Calculated properties

According to DFT-PBE, tetragonal PbBi2Te4 in I-4m2 (P = 1.5 GPa) has an a-axis lattice constant of 6.313 Å, a c-axis length of 12.55 Å, a density of 7.537 g/cm^3, an average nearest-neighbor distance ⟨d_NN⟩ of 3.126 Å, a minimum first-shell distance around Te of 3.084 Å and a distance from tellurium to the furthest atom in its first coordination sphere of 3.194 Å. In the lab, PbBi2Te4 (trigonal, R-3m) at ambient pressure shows a density of 7.93 g/cm³ (X-ray density).
At the DFT-PBE level, monoclinic hafnium titanate in Pc (uniaxial strain ∥ [100]: +1%) shows an a-axis lattice constant of 5.026 Å, a b-axis lattice constant of 4.967 Å, a c-axis length of 5.357 Å, a density of 7.263 g/cm^3, an average nearest-neighbor distance ⟨d_NN⟩ of 1.928 Å and a minimum first-shell distance around O of 1.847 Å. When unstrained HfTiO4 (Pbcn) is measured, the density is 7.21 g/cm³.
According to DFT-PBE, YInN2 in P4/nmm (-0.8% uniaxial strain along [110]) has an a-axis lattice constant of 3.432 Å, a c-axis length of 9.445 Å, a density of 6.920 g/cm^3, an average nearest-neighbor distance ⟨d_NN⟩ of 2.315 Å, a minimum first-shell distance around In of 2.253 Å and a distance from indium to the furthest atom in its first coordination sphere of 2.438 Å.
At the DFT-PBEsol level, TiTaSi2 in Pmm2 shows an a-axis lattice constant of 3.509 Å, a b-axis lattice constant of 3.774 Å, a c-axis length of 4.489 Å, a density of 7.959 g/cm^3 and an average nearest-neighbor distance ⟨d_NN⟩ of 2.585 Å.
At the DFT-PBEsol level, monoclinic CoAu2AgSn4 in P2/m (uniaxial strain ∥ [010]: -0.5%) shows an a-axis lattice constant of 5.416 Å, a b-axis lattice constant of 4.132 Å, a c-axis length of 7.370 Å, a density of 10.43 g/cm^3, an average nearest-neighbor distance ⟨d_NN⟩ of 2.652 Å and a minimum first-shell distance around Ag of 2.708 Å.
At the DFT-r2SCAN level, Hf3Zr3N4O6 in Cm shows an a-axis lattice constant of 10.48 Å, a b-axis lattice constant of 4.045 Å, a c-axis length of 10.60 Å, a density of 7.104 g/cm^3, an average nearest-neighbor distance ⟨d_NN⟩ of 2.075 Å and a conventional unit cell angle β of 90.14 °.
According to rev-vdW-DF2, orthorhombic TaNbW2Se8 in Pmm2 ((010) biaxial strain, ε = -1.6%) has an a-axis lattice constant of 3.319 Å, a b-axis lattice constant of 13.04 Å, a c-axis length of 5.758 Å, a density of 8.488 g/cm^3, an average nearest-neighbor distance ⟨d_NN⟩ of 2.563 Å and a minimum first-shell distance around Ta of 2.573 Å.
At the DFT-PBE level, tetragonal YTi2Ga2Sb in P4mm (P = 2 GPa) shows an a-axis lattice constant of 4.085 Å, a c-axis length of 7.342 Å, a density of 6.044 g/cm^3, an average nearest-neighbor distance ⟨d_NN⟩ of 2.757 Å and a mean distance between the yttrium site and the 5 closest atoms of 3.003 Å.
At the DFT-PBE level, orthorhombic ScGaAlN3 in Imm2 shows an a-axis lattice constant of 3.027 Å, a b-axis lattice constant of 4.387 Å, a c-axis length of 9.039 Å, a density of 5.082 g/cm^3 and an average nearest-neighbor distance ⟨d_NN⟩ of 2.085 Å.
At the DFT-PBE level, monoclinic LaYSc2O6 in Pm (P = 3 GPa) shows an a-axis lattice constant of 6.055 Å, a b-axis lattice constant of 3.622 Å, a c-axis length of 6.183 Å, a density of 5.077 g/cm^3, an average nearest-neighbor distance ⟨d_NN⟩ of 2.124 Å and a minimum first-shell distance around Sc of 1.946 Å.
According to DFT-PBE, Zr2CoGa8 in P4/mmm has an a-axis lattice constant of 4.146 Å and a c-axis length of 10.73 Å.
At the DFT-r2SCAN level, monoclinic ZrHfCN in Cm ((010) biaxial strain, ε = +2%) shows an a-axis lattice constant of 11.03 Å, a b-axis lattice constant of 3.230 Å, a c-axis length of 5.762 Å, a density of 9.713 g/cm^3, an average nearest-neighbor distance ⟨d_NN⟩ of 2.304 Å and a minimum first-shell distance around Zr of 2.302 Å.
At the DFT-PBE level, monoclinic CoNi3Si8 in C2/m shows an a-axis lattice constant of 12.69 Å, a b-axis lattice constant of 3.833 Å, a c-axis length of 6.609 Å, a density of 4.828 g/cm^3, an average nearest-neighbor distance ⟨d_NN⟩ of 2.324 Å and a conventional unit cell angle β of 100.3 °.
According to rev-vdW-DF2, Ge2SbS2I3 in Cmcm has an a-axis lattice constant of 4.144 Å, a b-axis lattice constant of 13.80 Å, a c-axis length of 15.76 Å, a density of 5.247 g/cm^3 and an average nearest-neighbor distance ⟨d_NN⟩ of 2.753 Å.
According to DFT-r2SCAN, ZrTi3Si3Ge in Pm (-2.4% biaxial strain in the (001) plane) has an a-axis lattice constant of 4.990 Å, a b-axis lattice constant of 3.610 Å, a c-axis length of 6.846 Å, a density of 5.274 g/cm^3, an average nearest-neighbor distance ⟨d_NN⟩ of 2.494 Å and a minimum first-shell distance around Zr of 2.591 Å.
According to DFT (LDA), La2AuCoSb4 in P-4m2 has an a-axis lattice constant of 4.340 Å, a c-axis length of 10.20 Å, a density of 8.826 g/cm^3, an average nearest-neighbor distance ⟨d_NN⟩ of 2.913 Å, a minimum first-shell distance around Sb of 2.682 Å and a distance from antimony to the furthest atom in its first coordination sphere of 3.345 Å.
According to DFT-PBEsol, monoclinic WMoGe2Si2 in C2/m has an a-axis lattice constant of 8.623 Å, a b-axis lattice constant of 3.255 Å, a c-axis length of 6.510 Å, a density of 9.434 g/cm^3, an average nearest-neighbor distance ⟨d_NN⟩ of 2.630 Å and a conventional unit cell angle β of 112.0 °.
At the DFT-PBE level, tetragonal V3Ni3Sb4 in I-4 shows an a-axis lattice constant of 8.844 Å and a c-axis length of 8.862 Å.
According to DFT-r2SCAN, Ti3Cu2Al2 in I4mm (-3% biaxial strain in the (001) plane) has an a-axis lattice constant of 2.779 Å, a c-axis length of 26.12 Å, a density of 5.343 g/cm^3, an average nearest-neighbor distance ⟨d_NN⟩ of 2.616 Å, a minimum first-shell distance around Ti of 2.701 Å and a distance from titanium to the furthest atom in its first coordination sphere of 2.872 Å.
At the DFT-PBEsol level, orthorhombic TaV3O8 in Amm2 (uniaxial strain ∥ [010]: -0.5%) shows an a-axis lattice constant of 5.923 Å, a b-axis lattice constant of 5.692 Å, a c-axis length of 8.528 Å, a density of 5.334 g/cm^3, an average nearest-neighbor distance ⟨d_NN⟩ of 1.819 Å and a minimum first-shell distance around V of 1.681 Å.
According to DFT-r2SCAN, hexagonal zirconium(IV) carbide in P6_3/mmc (P = 15 GPa) has an a-axis lattice constant of 3.304 Å, a c-axis length of 5.202 Å, a density of 6.971 g/cm^3, an average nearest-neighbor distance ⟨d_NN⟩ of 2.309 Å, a minimum first-shell distance around Zr of 2.309 Å and a distance from zirconium to the furthest atom in its first coordination sphere of 2.309 Å. Experiment gives ZrC (Fm-3m) at ambient pressure a density of 6.7 g/cm³ (ceramic, bulk density).
According to DFT-PBE, monoclinic GeSiO4 in P2_1/c (uniaxial strain ∥ [001]: +1%) has an a-axis lattice constant of 5.182 Å, a b-axis lattice constant of 4.350 Å, a c-axis length of 5.219 Å, a density of 5.118 g/cm^3, an average nearest-neighbor distance ⟨d_NN⟩ of 1.799 Å and a minimum first-shell distance around Si of 1.765 Å.
At the PBE+D3(BJ) level, trigonal InGa3Te4 in P3m1 ((0001) biaxial strain, ε = +2%) shows an a-axis lattice constant of 4.207 Å, a c-axis length of 16.70 Å, a density of 5.413 g/cm^3, an average nearest-neighbor distance ⟨d_NN⟩ of 2.641 Å, a minimum first-shell distance around Ga of 2.457 Å and a distance from gallium to the furthest atom in its first coordination sphere of 2.722 Å.
At the PBE+D3(BJ) level, hexagonal TlGaSeTe in P-6m2 (P = 1 GPa) shows an a-axis lattice constant of 4.057 Å, a c-axis length of 16.43 Å, a density of 6.816 g/cm^3, an average nearest-neighbor distance ⟨d_NN⟩ of 2.671 Å and a mean distance between the thallium site and the 4 closest atoms of 2.845 Å.